First-principles data

Calculations on a substitutional Zn atom in C (Fd-3m, #227) (charge 0, spin 1, about C2v symmetry, nucleus: C with 4 C at 1.54 to 1.55 Å, 2.53 Å from the atom with the most spin, mean of 2 alike) with DD-PBE0 on HSE06 geometries yield an isotropic HFCC for ¹³C of 3.07 MHz, a ¹³C anisotropic hyperfine parameter b (A∥ = a + 2b) of -0.53 MHz and a Voronoi atomic spin population ρ of 0.011 electrons.
Calculations on O on C's site next to Ti on Si's site in 4H-SiC (P63mc) (4H polytype, charge +1, spin 1/2, on the hexagonal site of C and the quasi-cubic site of Si, about Cs symmetry, nucleus: C with 3 Si at 1.83 to 1.85 Å and 1 Ti at 2.00 Å, 2.0 Å from the atom with the most spin, mean of 2 alike) with DD-PBE0 on HSE06 geometries yield an isotropic HFCC for ¹³C of -9.87 MHz, a ¹³C anisotropic hyperfine parameter b (A∥ = a + 2b) of 0.61 MHz and a Voronoi atomic spin population ρ of -0.004 electrons.